{"compound": "gaseous Mo(NtBu)2(OH)", "system": "name: bis(tert-butylimido)(hydroxo)molybdenum", "method": "B2GP-PLYP-D3(BJ)//ωB97X-D3(BJ)", "remark": "not checked against measurements; spin-contaminated", "vertical detachment energy of the anion [eV]": 1.46}